Calculated properties

We ran DFT-HSE06 on ThCr2Si2-type Co2LaSi2 and found that its density of states within about 0.2 eV of the Fermi level is 0.268 states/eV per atom.

When ZrHfCS [P-6m2] is calculated with rSCAN, the density of states within about 0.2 eV of the Fermi level is 0.188 states/eV per atom.

We ran r2SCAN+rVV10 on AlCuMo2 [P4/mmm] (at the lattice parameters of Ti2CuAl) and found that its density of states within about 0.2 eV of the Fermi level is 0.488 states/eV per atom and its mean Fermi velocity is 5.234 10⁵ m/s.

We ran MN15-L on Au2Y3Si [P4/mmm] (at the lattice parameters of Y3Au2Ga) and found that its density of states within about 0.2 eV of the Fermi level is 0.796 states/eV per atom.